Computed values

PBEsol run on ZnCdMg2O4 in P-4m2, uniaxially strained by -1% along [001] finished: minimum optical phonon frequency ω_min at the Γ point (imaginary modes negative) = 77.42 1/cm, average high-frequency dielectric constant = 4.190, polarization-averaged long-wavelength refractive index = 2.047
HSE06 run on PbAgRbF6 in P312 finished: formation energy = -2.06 eV/atom
LDA run on ordered Mg0.4Zn0.6Te in I-4m2, uniaxially strained by -0.75% along [110] finished: cell volume per atom = 29.7 Å3/atom
HSE06 run on Sc4Ba3O9 in R-3 finished: calculated minimum vertical band gap = 5.326 eV